Computed values

When the gas-phase abstraction Ru(PhEt)(chd) + F → Ru(cyclo[C(CH2CH2)CHCHCHCHCH])(chd) + HF (PhEt: ethylbenzene, chd: 1,3-cyclohexadiene) is calculated with transition-state theory with Eckart tunneling on ωB97M-V//ωB97X-D3(BJ) (remark: not checked against measurements; in ωB97M-V at 300 °C it's limited by collisions, so only an upper bound; overstated, as the saddle lies below the reactants), the log10 of the ratio of reaction rate to collision rate at 100 °C in the high-pressure limit is 0.0, the log10 of the ratio of reaction rate to collision rate at 200 °C in the high-pressure limit is 0.0, the log10 of the ratio of reaction rate to collision rate at 300 °C in the high-pressure limit is 0.0 and the log10 of the ratio of reaction rate to collision rate at 400 °C in the high-pressure limit is 0.0.

We ran r²SCAN+rVV10 on the etch step (*Ge)SiI3 + HF(g) → *GeH + SiI3F(g) (HF breaking the last Si-Ge back bond) on slab of Ge(111) whose top-layer atoms are each capped with one H (supercell cross-section 1.25 nm²) and found that its Si-F distance at the transition state (a bond that the reaction forms) is 1.87 Å, its Ge-H distance at the transition state (a bond that the reaction forms) is 1.78 Å, its fluorine–hydrogen separation in the transition state for the bond that breaks is 1.25 Å, its silicon–germanium separation in the transition state for the bond that breaks is 2.79 Å and its lower limit of the transition-state imaginary vibrational frequency is 949 cm⁻¹.

We ran B3LYP-D4/C-PCM on the first transition state in the aqueous oxidation of the Ge-Ge bond of Ge(OH)3-GeH3 (a cluster model of germanium) by H2O2 with NH3 (3 further explicit waters, etchant at 1 mol/L, its parts already together, multistep oxidation; at this point: Ge-O forms and H transfer) and found that its distance between the central Ge and the leaving Ge is 2.432 Å, its imag. freq. (abs. value) is 682 cm⁻¹, its d(Ge–O) of the forming bond is 2.764 Å and its bond angle between the attacking and departing groups is 74 °.

We ran DFT (r2SCAN) on an In atom (bonded to 5 O; to 6 O without the defect; 2.32 Å from the defect) at an O vacancy holding one H (charge -1; as H on metal; the missing O was bonded to 2 In, 1 Ga and 1 Zn; nearest metals Zn at 1.9 Å, In at 2.3 Å, In at 2.3 Å, Ga at 2.5 Å and In at 3.4 Å) in a-InGaZnO (In:Ga:Zn = 1:2:1) (remark: not checked against measurements; a learned potential made the glass; it may ionize in a larger cell; metals trap two of the electrons, and in HSE06 such forms are almost never as stable as charge +1; without the cell's charged background, about 0.2 eV higher per unit of positive charge; with the core hole its sign may differ) and found that its initial-state In 1s binding energy relative to the average for indium in the defect-free film is 0.13 eV and its In 1s BE shift (initial state only, same atom, defective minus pristine) is 0.44 eV.

We ran non-spin-polarized r²SCAN+rVV10//rev-vdW-DF2 on Hf(NH)Br3* → Hf(NH)Br2* + Br* on HfN(100) (remark: the same calculation in rev-vdW-DF2 missed its lab check; these minima needn't be the lowest) and found that its forward barrier height from the neighbouring reactant-side minimum to the transition state is 0.754 eV and its reverse activation barrier from the local minimum immediately after the transition state is 0.071 eV.

When the second transition state for cleavage of the Si-N bond in the silicon nitride cluster model Si(OH)3-NH2 by aqueous HF2⁻ (1 further explicit water, etchant at 1 mol/L, associative path; at this point: 2 H transfers) is calculated with B3LYP-D4/C-PCM, the Si(central)–N(leaving) bond length is 1.802 Å and the imag. freq. (abs. value) is 897 cm⁻¹.

When silicon (space group Fd-3m) substitutionally doped with cadmium to 7.7×10²⁰ atoms/cm³ (1.56 atomic percent) (periodic arrangement of neutral dopant atoms, cell size and shape as in the undoped r2SCAN bulk) is calculated with DFT (r2SCAN) (remark: not checked against measurements), the calculated band gap change due to dopant-induced lattice strain alone is 0.013 eV.

When an N atom (in C7H14HfN3; bonded to 2 C and Hf; accepting an H bond from O) of the adsorbed product of the step O-Hf(C5H5)(NMe2)2* + N2H4 → O-Hf(C5H5)(NMe2)(NHNH2)* + HNMe2 (earlier: HfCp(NMe2)3 binds at O-H and loses NMe2 as HNMe2) on α-cristobalite SiO2(101) with 4.9 single silanols per nm² (coverage 0.61 per nm²) is calculated with PBEsol ΔSCF on r²SCAN+rVV10 geometries (remark: not checked against measurements; the product may have lower forms), the core-level N 1s binding-energy shift relative to N bonded to 2 C and Hf in gaseous HfCp(NMe2)3, a mean over 3 such atoms is 0.66 eV.

We ran DD-PBE0 on HSE06 geometries on N on O's site next to Ti on Zr's site in monoclinic ZrO2 (P21/c) (charge +2, spin 1/2, on the O site with 3 Zr at a mean 2.09 Å, about C1 symmetry, nucleus: Ti with 6 O at 1.92 to 2.28 Å and 1 N at 2.02 Å, part of the defect, 2.02 Å from the atom with the most spin) (remark: transition-metal guests' couplings missed their lab check; the orbital term is left out, and may be large) and found that its A_dip(⁴⁷Ti) (A∥ = A_iso + 2A_dip) is -0.46 MHz.

We ran DFT (r2SCAN) on a Zn atom (bonded to 3 O; to 4 O without the defect; 2.48 Å from the defect) at an O vacancy holding two H (charge +2; as one H on metal and a hydroxyl; the missing O was bonded to 3 In and 1 Zn; nearest metals In at 2.1 Å, In at 2.2 Å, Zn at 2.7 Å, In at 2.7 Å and Zn at 2.9 Å) in a-InGaZnO (In:Ga:Zn = 3:1:1) (remark: not checked against measurements; a learned potential made the glass; without the cell's charged background, about 0.2 eV higher per unit of positive charge; with the core hole its sign may differ) and found that its initial-state Zn 1s binding energy relative to the average for zinc in the defect-free film is 0.94 eV and its Zn 1s BE shift (initial state only, same atom, defective minus pristine) is 0.96 eV.

When a Ga atom (bonded to 4 O; 3.93 Å from the defect) at an O vacancy holding one H (charge +1; as H on metal; the missing O was bonded to 3 Ga; nearest metals Ga at 1.6 Å, Ga at 2.8 Å, Ga at 3.0 Å, Ga at 3.1 Å and Ga at 3.3 Å) in amorphous Ga2O3 (a-Ga2O3) is calculated with HSE06 on r²SCAN geometries (remark: such values missed their lab check; a learned potential made the glass), the ⁷¹Ga quadrupole coupling C_Q (eQV_zz/h) is 16.0 MHz.

We ran HSE06 on r²SCAN geometries on an O atom (bonded to 2 In and 2 Zn; to 2 In, 1 Ga and 2 Zn without the defect; 3.25 Å from the defect) at interstitial H (charge -1; as H on metal; nearest metals Zn at 1.8 Å, In at 1.8 Å, In at 2.7 Å, Zn at 3.3 Å and Zn at 3.3 Å) in a-InGaZnO (In:Ga:Zn = 3:2:1) (remark: such values missed their lab check; a learned potential made the glass; usually not the lowest form at this charge) and found that its nuclear quadrupole coupling constant C_Q of ¹⁷O is 1.66 MHz.

We ran r²SCAN + a Boltzmann size-effect model on rhombohedral CoPtO2 (R-3m, no. 166) (single-crystalline, (10-10) top surface, I ∥ [-12-10], specularity parameter p = 0 at all surfaces) (remark: not checked against measurements; its bulk resistivity comes from a calculation that missed its lab check) and found that its resistivity of a 5 nm wide square wire at 295 K is 9.52 μΩ-cm, its resistivity of a 10 nm wide square wire at 295 K is 6.34 μΩ-cm and its resistivity of a 20 nm wide square wire at 295 K is 4.60 μΩ-cm.

When a Ga atom (neighbours O at 1.82, 1.86 and 1.88 Å; H at 1.61 Å; nearest metal Ga at 3.14 Å; 1.61 Å from the defect) at an O vacancy holding one H (charge +1; as H on metal; the missing O was bonded to 2 In and 1 Ga; nearest metals Ga at 1.9 Å, In at 2.3 Å, In at 2.6 Å, In at 3.2 Å and In at 3.4 Å) in amorphous In-Ga-O with In:Ga = 2:1 is calculated with LAK ΔSCF on r²SCAN geometries (remark: not checked against measurements; a learned potential made the glass; without the cell's charged background, about 0.2 eV higher per unit of positive charge), the EB(Ga 2p) − ⟨EB(Ga 2p, defect-free film)⟩ is 0.30 eV.

We ran PBEsol at r²SCAN's lattice on Si on Y's site next to interstitial H in cubic Y2O3 (Ia-3) (charge 0, C3 symmetry, local vibrational mode: the 3rd highest of 4, 2-fold degenerate) (remark: its lab check passed, but had no case like this; the structure may be metastable in r2SCAN) and found that its wave number within the harmonic approximation is 764 cm⁻¹.

When the etch step NF3(g) → 2 F (each on 1 Hf) + NF (on 1 O), with the surface's Hf-O parted (NF3 breaking its N-F bond) on bare a-HfO2 slab (1.19 nm^2 surface supercell) is calculated with transition-state theory on r²SCAN+rVV10 (remark: not checked against measurements; one patch of a glass that a learned potential made), the common logarithm of the reaction frequency per free site in s⁻¹ at 600 °C, gas supplied at 1 Torr is 4.6.

When interstitial C next to interstitial F in diamond cubic Si (Fd-3m) (net spin 1 μB at charge 0 and 0 μB at charge -1) is calculated with DD-r²SCAN, the (0/−) charge transition level above the VBM is 0.74 eV and the (0/−) charge transition level below the CBM is 0.41 eV.

When the surface step Si3H8* → SiH3SiH2* + SiH3* on Si-terminated tetragonal WSi2(112) with a preadsorbed Br coverage of 6.4 nm⁻² (cell cross-section 1.24 nm^2) is calculated with optB88-vdW//rev-vdW-DF2 (remark: the same calculation in rev-vdW-DF2 missed its lab check on clean surfaces' barriers; the layer has a lower arrangement that the search missed; the surface itself rearranges; the layer rearranges into a higher form than its reference, and a lower one may exist; DFT didn't follow the whole path), the apparent activation barrier, referenced to the gas-phase reactant is 1.16 eV and the difference in gas-referenced transition-state energy between the covered and clean surfaces (covered − clean) is 1.19 eV.

When an O atom (bonded to 1 Ga and 3 Zn; 3.44 Å from the defect) at an O vacancy (charge 0; the missing O was bonded to 2 Ga and 1 Zn; nearest metals Ga at 1.4 Å, Zn at 1.9 Å, Ga at 2.0 Å, Ga at 3.3 Å and Ga at 3.4 Å) in amorphous Ga-Zn oxide (Ga:Zn = 1:1) is calculated with HSE06 on r²SCAN geometries (remark: such values missed their lab check; a learned potential made the glass), the nuclear quadrupole coupling constant C_Q of ¹⁷O is 2.24 MHz.

We ran optB88-vdW//rev-vdW-DF2 on the elementary step Al(CH3)2F* + * → Al(CH3)2* + F* on NiAl(100) with Al termination (remark: this method puts whole depositions too far uphill) and found that its reaction energy with each species adsorbed separately is -0.13 eV.

When vanadium (V, which isn't a vacancy) on Ga's site in InGaZnO4 (P2/m) (Ga and Zn ordered in rows, charge 0, spin 1, about Cs symmetry) is calculated with DD-PBE0 on HSE06 geometries, the spin population summed over all Ga atoms is 0.01 electrons, the spin population summed over all In atoms is 0.01 electrons, the spin population summed over all O atoms is 0.12 electrons, the spin population summed over all V atoms is 1.85 electrons and the spin population summed over all Zn atoms is 0.01 electrons.

We ran rev-vdW-DF2 on the loss of one I atom from adsorbed SiF2I to the Co/Si-terminated CoSi2(110) surface, leaving SiF2* and I* (remark: this method missed its lab check) and found that its intrinsic activation energy of the surface step, from the adsorbed reactant is 0.09 eV.

We ran PBEsol on HSE06 geometries on a Ge dangling bond (backed by two Ge and one Si) (charge -1; 0.3 Å into the Si0.25Ge0.75 from the interface; nearest its centre are Ge at 0.0 Å, Si at 2.4 Å and Ge at 2.5 Å) in a stack of SiO2/Si0.25Ge0.75(001) stack (unstrained substrate) (remark: atoms' shifts narrowly missed their lab check; one small model of the interface; the alloy is an ordered stand-in) and found that its initial-state shift in the 2p binding energy of one silicon atom caused by the defect centered 4.1 Å away is -0.34 eV, its initial-state shift in the 1s binding energy of one oxygen atom caused by the defect centered 4.1 Å away is -0.25 eV and its initial-state shift in the 2p binding energy of one silicon atom caused by the defect centered 4.2 Å away is -0.25 eV.

When a W-for-In substitution (W_In) in zinc-blende InAs (F-43m, no. 216) (q = +1, S = 2/2, without phonon–carrier scattering, n_def = 1×10²⁰ cm⁻³) is calculated with HSE06 (partly with r²SCAN force constants) + T-matrix and Boltzmann transport (remark: the same calculation in r2SCAN missed its lab check on dopants that give free carriers; the defect's scattering is probably a little low; leaves out scattering by the defect's spin or reorientation), the average inverse phonon lifetime due to defects at 0.5 THz is 0.043 ns⁻¹, the average inverse phonon lifetime due to defects at 1 THz is 1.4 ns⁻¹, the average inverse phonon lifetime due to defects at 1.5 THz is 13 ns⁻¹ and the average inverse phonon lifetime due to defects at 2 THz is 28 ns⁻¹.